First-principles data

ωB97M-V/SMD//B3LYP-D4 gives the second transition state for Y–O bond cleavage in YCl$_2$(H$_2$O)-OY(OH)$_2$(H$_2$O) (Y$_2$O$_3$ cluster model) by HCl in aqueous solution (3 further explicit waters, etchant at 1 mol/L, its parts already together, a path on which the metal first binds the new group; at this point: Y-O breaks) a Y-O Wiberg bond order (bond to the leaving group) of 0.09, an intrinsic atomic orbital charge on the central Y of 1.16 e and an intrinsic atomic orbital charge on the leaving O of -0.84 e.
ωB97M-V/SMD//B3LYP-D4 predicts that the first transition state (TS1) along the pathway by which H$_3$PO$_4$ breaks the Y–O bond of YF$_2$(H$_2$O)-OY(OH)$_2$(H$_2$O) (a cluster representing Y$_2$O$_3$) in water (3 further explicit waters, etchant at 1 mol/L, a path on which the metal first binds the new group; at this point: Y-O forms) has a Y-O Wiberg bond order (bond to the leaving group) of 0.50, an intrinsic atomic orbital charge on the central Y of 1.58 e, an intrinsic atomic orbital charge on the leaving O of -0.82 e and a Y-O Wiberg bond order (forming bond) of 0.07.